When cubic tantalum metal (Ta) [Im-3m] (uniaxial strain εzz, z ⊥ (100), εxx = εyy = εxy = 0) is calculated with r2SCAN (remark: past the first instability in r2SCAN), the d(Ta–Ta) (most elongated Ta–Ta bond, tensile strain ε = 57%) is 5.186 Å, the d(Ta–Ta) (most elongated Ta–Ta bond, tensile strain ε = 60%) is 5.285 Å, the d(Ta–Ta) (most elongated Ta–Ta bond, tensile strain ε = 63%) is 5.384 Å, the d(Ta–Ta) (most elongated Ta–Ta bond, tensile strain ε = 66%) is 5.483 Å and the d(Ta–Ta) (most elongated Ta–Ta bond, tensile strain ε = 69%) is 5.582 Å.